TASK run on N on Si's site near the interface of SiO2 on Si(001) (model 3), 3.9 Å into the Si from interface 1 (remark: one site in one model; the same calculation in HSE06 missed its lab check) finished: E_t − E_v (0/-1), Si = 0.51 eV
DFT-r2SCAN run on near-interface H interstitial in Si4O5N2/Si(001), 0.0 Å into the amorphous Si4O5N2 from interface 1, bonded to 1 Si at charge +1, bonded to 1 Si at charge -1 (remark: one site in one model; includes a wider rearrangement of the stack; its rebonding leaves an atom further out short of a bond; not converged with the cell's size; the same calculation in HSE06 missed its lab check) finished: E_t − E_v (0/-1), Si = 0.39 eV